DFT results

Y₂ZnSe₄ [No. 227] was studied in r²SCAN+rVV10, where its density ρ equals 4.99 g/cm^3, its decomposition energy ΔEd (compound minus competing phases) equals 47 meV per atom and its cohesive energy of the solid equals 4.77 eV atom⁻¹. The (111) surface plane of CeCuGe₂ [No. 63] was studied in r2SCAN meta-GGA, where its E_vac − EF equals 3.52 eV. SnIrO₄ [No. 65] was studied in r2SCAN meta-GGA, where its largest site-resolved magnetic moment equals 0.42 Bohr magnetons, its μ_0M_s equals 0.00 T, its unsigned degree of spin polarisation at EF equals 0.00 % and its lowest energy among non-FM spin configurations, referenced to FM equals -6 meV per magnetic atom. pyrochlore Bi₂Sn₂O₇ [No. 227] was studied in HSE06 hybrid DFT, where its volume equals 13.5 Å^3/atom.